Calculated properties

r2SCAN+rVV10 predicts that a sheet of PbSnS2 [P21/c] (3 layers) has an ionization energy of 4.58 eV. GGA-PBEsol predicts that W2Pd3Pt3 [C222, #21] has a mean atomic volume of 14.8 Å³ per atom. HSE predicts that TiV5Mn4 [P4/mmm] (remark: doubtful: it includes the strain energy of another functional's geometry) has a heat of formation of 0.36 eV atom⁻¹. HSE03 predicts that TaRh2Al [P4/mmm] has a N(E) within ~0.2 eV of EF of 0.433 states/eV per atom and an average vF of 6.840 10⁵ m/s. HSE gives a (10-10) film of TaCrAlC (thickness: approx. 8 Å, indexing: ordered cell, substitution: Si for outermost Al) a theoretical band gap Eg of 0.00 eV. HSE12s gives a neutral missing Cr atom (site 3 of 3) in V3Cr5 [Cmmm, #65] (calculated in a cell of 32 atoms) a N(E) within ~0.4 eV of EF of 0.684 states/eV per atom. HSE predicts that LiRaFeF6(11-20) surface [P312, #149] (film thickness 10.6 Å) has a magnetic moment per atom of 0.56 μB/atom. HSE06+D3 gives a sheet of ScI3 [R-3, #148] (thickness of 3 layers) a conduction band minimum below the vacuum level of 3.65 eV. r2SCANh predicts that Mg3Nb6O11 [P-3m1, #164] has a theoretical width of the largest electronic gap close to EF of 1.173 eV and a theoretical E_gap (HOMO-LUMO) of 1.173 eV. r2SCAN+rVV10 gives GaAl4AsSb4(100) surface [Imm2, #44] (film thickness 8.6 Å) a theoretical Eg^dir of 1.097 eV. MACE-MPA-0 (machine-learned potential) gives KIrS2 [R-3m] (remark: without LO-TO splitting) an ω_max(Γ) of 325 1/cm. rev-vdW-DF2 predicts that InGa2Se3 [C2/m] has a heat of formation of -0.50 eV atom⁻¹. r²SCAN predicts that a neutral missing Pt atom (site 2 of 2) in Ti2MnPt2CuAl2 [P-4m2, #115] (calculated in a cell of 32 atoms) has an avg. 1NN radial relaxation around the defect (+ outward, − inward) of -0.111 Å and a maximum host-atom displacement Δr_max of 0.176 Å. r²SCAN gives S replacing F in FrRhF6 [R-3, #148] (1/18 substitution) a cell length c of 8.151 Å, an avg. dopant–NN distance of 2.147 Å and a relative change in volume per atom of 3.655 %. PET-OMat-S (machine-learned potential) gives a neutral missing Gd atom in GdCo2Si2 [I4/mmm, #139] (40-site supercell, all Δμ = 0 relative to the elemental phases) an E_form of 3.88 eV. Stillinger-Weber (force field) predicts that Zn3S2Te(100) surface [Imm2, #44] (film thickness 9.9 Å) has a surface formation energy of 0.95 J m-2.